Simulation summary

BiLa$_{14}$Mg (P4/mmm), neutral missing La atom (site 1 of 5), 32-atom host supercell; HSE06; electronic density of states near the Fermi level (within about 0.4 eV): 1.170 states/eV per atom
Zn$_{3}$La$_{2}$Ge (Pmm2), Ag incorporated on the Zn sublattice (next to 2 Ge and 1 Zn), 1 of 12 replaced; r²SCAN; electronic density of states near the Fermi level (within about 0.4 eV): 0.744 states/eV per atom
Sn$_{2}$FeMgO$_{6}$ (R3); r²SCAN (remark: doubtful: the run may have ended in a false, metastable or unconverged electronic or spin state); electronic density of states near the Fermi level (within about 0.4 eV): 0.285 states/eV per atom; DOS spin polarization near E$_{F}$: -94.91 %; largest local spin magnetic moment μ$_{spin}$: 3.588 μB
Fe$_{2}$ThGe$_{2}$ (I4/mmm), In incorporated on the Ge sublattice, 1 of 10 replaced; OFR2; electronic density of states near the Fermi level (within about 0.4 eV): 0.796 states/eV per atom